Computed values

Task: estimate the r²SCAN result for ZrNi₄Al (F4̄3m, No. 216).
Answer: Zr-site V_zz 0.00 ×10²¹ V/m², Ni-site V_zz -4.50 ×10²¹ V/m², electric field gradient asymmetry η at the nickel nucleus 0.00, Ni quadrupolar coupling constant C_Q (absolute value) 17.6 MHz, highest zero-field quadrupole resonance frequency of the Ni nuclei 8.82 MHz and Al-site V_zz 0.00 ×10²¹ V/m²

Task: estimate the r²SCAN result for Ba2In4Sn3Ge (P-4m2).
Answer: Ba-site V_zz -0.82 ×10²¹ V/m², electric field gradient asymmetry η at the barium nucleus 0.26, Ba quadrupolar coupling constant C_Q (absolute value) 4.68 MHz, highest zero-field quadrupole resonance frequency of the Ba nuclei 2.37 MHz, Ge-site V_zz -10.3 ×10²¹ V/m² and electric field gradient asymmetry η at the germanium nucleus 0.00

Q: What does r²SCAN give for SrZn₂InGe (I4mm, No. 107)?
A: The Ge-site V_zz is 3.75 ×10²¹ V/m², the electric field gradient asymmetry η at the germanium nucleus is 0.00, the Ge quadrupolar coupling constant C_Q (absolute value) is 17.8 MHz and the highest zero-field quadrupole resonance frequency of the Ge nuclei is 2.97 MHz.

Task: estimate the r2SCAN+rVV10 result for AuTe₂S (P1̄, No. 2).
Answer: S-site V_zz -18.8 ×10²¹ V/m², electric field gradient asymmetry η at the sulfur nucleus 0.50, S quadrupolar coupling constant C_Q (absolute value) 31.5 MHz and highest zero-field quadrupole resonance frequency of the S nuclei 16.4 MHz

Q: What does r²SCAN give for CrB-type PrNi?
A: The Ni-site V_zz is 3.12 ×10²¹ V/m², the electric field gradient asymmetry η at the nickel nucleus is 0.79, the Ni quadrupolar coupling constant C_Q (absolute value) is 12.2 MHz and the highest zero-field quadrupole resonance frequency of the Ni nuclei is 6.71 MHz.

Task: estimate the r2SCAN+rVV10 result for Cs₃SbBr₇ (P4/mbm, No. 127).
Answer: Sb-site V_zz -3.32 ×10²¹ V/m², electric field gradient asymmetry η at the antimony nucleus 0.11, Sb quadrupolar coupling constant C_Q (absolute value) 43.6 MHz and highest zero-field quadrupole resonance frequency of the Sb nuclei 13.0 MHz

Task: estimate the r2SCAN+U result for AgCuVO₄ (I4̄, No. 82).
Answer: V-site V_zz -1.54 ×10²¹ V/m², electric field gradient asymmetry η at the vanadium nucleus 0.00, V quadrupolar coupling constant C_Q (absolute value) 1.94 MHz, highest zero-field quadrupole resonance frequency of the V nuclei 0.415 MHz, O-site V_zz -4.49 ×10²¹ V/m² and electric field gradient asymmetry η at the oxygen nucleus 0.99

Q: What does r²SCAN give for langasite-type La₃Ga₅ZrO₁₄?
A: The La-site V_zz is -8.36 ×10²¹ V/m², the electric field gradient asymmetry η at the lanthanum nucleus is 0.48, the La quadrupolar coupling constant C_Q (absolute value) is 41.7 MHz, the highest zero-field quadrupole resonance frequency of the La nuclei is 8.72 MHz, the Zr-site V_zz is -6.06 ×10²¹ V/m² and the electric field gradient asymmetry η at the zirconium nucleus is 0.00.

Q: What does r2SCAN+rVV10 give for KAg₂YCl₆ (R3, No. 146)?
A: The K-site V_zz is 0.78 ×10²¹ V/m², the electric field gradient asymmetry η at the potassium nucleus is 0.00, the K quadrupolar coupling constant C_Q (absolute value) is 1.14 MHz, the highest zero-field quadrupole resonance frequency of the K nuclei is 0.569 MHz, the Y-site V_zz is -0.22 ×10²¹ V/m² and the electric field gradient asymmetry η at the yttrium nucleus is 0.00.

Task: estimate the r2SCAN+rVV10 result for KHgI₃ (Pna2₁, No. 33).
Answer: K-site V_zz -0.48 ×10²¹ V/m², electric field gradient asymmetry η at the potassium nucleus 0.33, K quadrupolar coupling constant C_Q (absolute value) 0.693 MHz and highest zero-field quadrupole resonance frequency of the K nuclei 0.353 MHz

Task: estimate the r²SCAN result for Ag₂Au₈Ge (P4/mmm, No. 123).
Answer: Ag-site V_zz 0.57 ×10²¹ V/m², electric field gradient asymmetry η at the silver nucleus 0.00, Ge-site V_zz 1.53 ×10²¹ V/m², electric field gradient asymmetry η at the germanium nucleus 0.00, Ge quadrupolar coupling constant C_Q (absolute value) 7.25 MHz and highest zero-field quadrupole resonance frequency of the Ge nuclei 1.21 MHz

Q: What does r²SCAN give for BaRhBN (P4/nmm, No. 129)?
A: The Ba-site V_zz is 9.78 ×10²¹ V/m², the electric field gradient asymmetry η at the barium nucleus is 0.00, the Ba quadrupolar coupling constant C_Q (absolute value) is 55.8 MHz, the highest zero-field quadrupole resonance frequency of the Ba nuclei is 27.9 MHz, the Rh-site V_zz is -1.01 ×10²¹ V/m² and the electric field gradient asymmetry η at the rhodium nucleus is 0.00.